Computed values

Ga<sub>4</sub>Au<sub>3</sub>Ca<sub>2</sub>Sb [P-4m2] was studied in DFT (r2SCAN), where its Ca 3d PDOS at E<sub>F</sub> (states/eV/Ca atom) equals 0.29, its Au 5d PDOS at E<sub>F</sub> (states/eV/Au atom) equals 0.076, its Ga 4s PDOS at E<sub>F</sub> (states/eV/Ga atom) equals 0.050, its Ga 4p PDOS at E<sub>F</sub> (states/eV/Ga atom) equals 0.36, its Sb 5s PDOS at E<sub>F</sub> (states/eV/Sb atom) equals 0.053 and its Sb 5p PDOS at E<sub>F</sub> (states/eV/Sb atom) equals 0.21.